First-principles data

Within LDA, Sb incorporated on the Zn sublattice (Sb_Zn) (site 1 of 4) in Cd1 S1 Se4 Zn4 (Cm, No. 8) (1 in 12) is found to have a theoretical maximum gap around the Fermi energy of 0.879 eV and a theoretical HOMO-LUMO gap of 0.100 eV.
zinc-blende SiGe was studied in PBEsol, where its theoretical maximum gap around the Fermi energy equals 0.467 eV and its theoretical HOMO-LUMO gap equals 0.467 eV. Measurements on Si0.5Ge0.5 (alloy, amorphous) find an optical gap of 1.45 eV (film, hydrogenated a-Si,Ge:H, about 50 at.% Ge, glow discharge, Tauc plot).
N incorporated on the O sublattice (N_O) (site 3 of 3) in tantala (Cmmm, No. 65) (10% N) was studied in vdW-DF-cx, where its theoretical maximum gap around the Fermi energy equals 1.161 eV and its theoretical HOMO-LUMO gap equals 0.760 eV. Experimentally, undoped Ta2O5 (phase not stated) has a band gap of 3.9 eV.
Within PBE, Zr incorporated on the Sn sublattice (Zr_Sn) in O1 S1 Sn1 (P2₁3, No. 198) (1 in 8) is found to have a theoretical maximum gap around the Fermi energy of 0.514 eV and a theoretical HOMO-LUMO gap of 0.514 eV.